DFT results

With hybrid DFT (HSE06), we obtain for high tridymite (silica) (strained +2.25% in shear between [11-20] and [0001]) a mean electron effective mass of 0.60 electron masses. Experiment gives SiO2 (amorphous) an electron mass of 0.5 m_e (film, tunnelling effective mass, thermally grown thin oxide, Fowler-Nordheim tunnelling).
Calculations on CuCdAlTe3 (space group Cm) with MVS yield a mean electron effective mass of 0.34 electron masses.
With HISS+SOC, we obtain for BeZn3Te3S (space group R3m) a mean electron effective mass of 0.26 electron masses.
Calculations on CuAu-type copper gallium sulfide with DFT (r2SCAN) yield a mean electron effective mass of 0.17 electron masses. As measured, CuGaS2 (I-42d) has an electron mass of 0.13 m_e (phase-shift-difference).
Calculations on C6H12N2O8 (space group P-1) (at a pressure of 6 GPa) with HISS (remark: doubtful) yield a mean electron effective mass of 3.16 electron masses.
Calculations on Cu4I3Cl (space group P-43m) with GFN1-xTB (tight binding) yield a mean electron effective mass of 0.22 electron masses.
With PBEsol+D3, we obtain for CH6N4O4 (space group P2_1/c) (at a pressure of 6 GPa) a mean electron effective mass of 2.98 electron masses.
With DFT (r2SCAN), we obtain for ZnIn3AsTe4 (space group P1) a mean electron effective mass of 0.10 electron masses.
With TASK, we obtain for LaZrSbO6 (space group P312) a mean electron effective mass of 0.80 electron masses.
With DFT (r2SCAN), we obtain for Mg2Cd5Te7 (space group R3m) ((0001)-plane biaxial strain: +2.25%) a mean electron effective mass of 0.11 electron masses.
With hybrid DFT (HSE06), we obtain for B4P3As (space group R3m) a mean electron effective mass of 0.30 electron masses.
Calculations on GaSiSbN4 (space group R3) with DFT-LDA yield a mean electron effective mass of 0.39 electron masses.
Calculations on Zn3InAlSe6 (space group R3) with MVS yield a mean electron effective mass of 0.22 electron masses.
Calculations on C4Cl4S3 (space group P-1) (at 3 GPa) with r²SCAN+D3(BJ) yield a mean electron effective mass of 1.43 electron masses.
With DFT (PBEsol), we obtain for AgCdPS4 (space group I-4) (fixed NaCdPS4 cell) a mean electron effective mass of 0.22 electron masses.
With SCAN+rVV10, we obtain for KLiMnCl6 (space group P312) (remark: doubtful) a mean electron effective mass of 6.87 electron masses.
Calculations on C10H8I2N2Pd (space group C2/c) with TASK (remark: doubtful) yield a mean electron effective mass of 2.64 electron masses.
With TASK, we obtain for C4H4Cl2 (space group P-1) (at a pressure of 6 GPa) a mean electron effective mass of 0.77 electron masses.
With DFT (r2SCAN), we obtain for Al2Ti2O7 (space group C2/c) a mean electron effective mass of 2.63 electron masses.
With MGGAC, we obtain for SiSSe (space group Ima2) a mean electron effective mass of 0.87 electron masses.
Calculations on Ba3ZrTi2O9 (space group Amm2) with r²SCAN+rVV10 yield a mean electron effective mass of 0.69 electron masses.
Calculations on RbAgPtF6 (space group P312) with DFT (PBEsol) (remark: doubtful) yield a mean electron effective mass of 5.01 electron masses.
Calculations on In3GaP3Sb (space group Amm2) with r²SCAN+SOC yield a mean electron effective mass of 0.06 electron masses.
Calculations on Ca2Lu2O5 (space group P4/mmm) with mBJ yield a mean electron effective mass of 1.61 electron masses.
With HSE06+D3, we obtain for carbon diselenide (space group P4_2/mnm) a mean electron effective mass of 1.22 electron masses.
With hybrid DFT (HSE06), we obtain for RbCN (space group R3m) a mean electron effective mass of 0.83 electron masses.
Calculations on Zr5SnN8 (space group F-43m) with rev-vdW-DF2 yield a mean electron effective mass of 0.50 electron masses.
With MGGAC, we obtain for RbAuF6 (space group R-3) (remark: doubtful) a mean electron effective mass of 5.10 electron masses.
With r²SCAN+D3(BJ), we obtain for W3MoSe6Te2 (space group Pmm2) (+4.5% shear strain between [010] and [001]) a mean electron effective mass of 0.59 electron masses.
Calculations on Cs2Te3 (space group Cmc21) (+2% uniaxial strain along [100]) with DFT (r2SCAN) yield a mean electron effective mass of 0.42 electron masses.
With AM05, we obtain for strontium zinc oxide (space group R-3m) ((10-10)-plane biaxial strain: +2%) a mean electron effective mass of 0.50 electron masses.
Calculations on Sn3STe2 (space group Cm) with optB88-vdW (remark: doubtful) yield a mean electron effective mass of 0.15 electron masses.